DFT results

According to LDA, Nb4SiGe3Se4 (I-42m, No. 121) (remark: doubtful: it includes the strain energy of another functional's geometry) has a formation energy of -0.59 eV per atom.
At the PBEsol level, NiRu2W (I4/mmm, No. 139) shows a formation energy of 0.02 eV per atom.
According to rVV10, PtSnVSe6 (Cm, No. 8) has a formation energy of -0.39 eV per atom.
At the r²SCAN+D3(BJ)+SOC level, TaPt2S3Se3 (Cm) (remark: doubtful: it includes the strain energy of another functional's geometry) shows a formation energy of -0.61 eV per atom.
According to BLYP, WHf3O8 (Immm, No. 71) (remark: doubtful: it includes the strain energy of another functional's geometry) has a formation energy of -3.18 eV per atom.
At the SevenNet-0+D3(BJ) (machine-learned potential) level, Lu3InGaN5 (Imm2) shows a formation energy of -1.25 eV per atom.
At the r2SCAN level, Ru3Ag2Co3 (P3m1, No. 156) (remark: not the ground state) shows a formation energy of 0.29 eV per atom.
At the rVV10 level, Sn2ZrS3Se3 (P3m1, No. 156) shows a formation energy of -0.73 eV per atom.
According to PET-OMat-S (machine-learned potential), HgZn2Mg3S6 (P3m1, No. 156) has a formation energy of -0.99 eV per atom.
At the r²SCAN-L level, GaNiMgSr (R3m, No. 160) shows a formation energy of -0.25 eV per atom.
According to PET-OMAD-S (machine-learned potential), Y3TiN4 (Pm, No. 6) has a formation energy of -1.67 eV per atom.
At the RPA@r²SCAN level, Al2SbAs (P-4m2, No. 115) (superlattice period 1 + 1) shows a formation energy of -0.47 eV per atom.
At the r2SCAN level, Hg2Ge2Bi3As (C2, No. 5) shows a formation energy of 0.15 eV per atom.
According to rSCAN, SnScAl2 (P4/mmm, No. 123) has a formation energy of -0.34 eV per atom.
At the LDA level, LiOsCl6 (P-1) (remark: doubtful: it includes the strain energy of another functional's geometry) shows a formation energy of -0.93 eV per atom.
At the LDA level, PtRuCa2O6 (C2/m, No. 12) (remark: doubtful: it includes the strain energy of another functional's geometry) shows a formation energy of -2.06 eV per atom.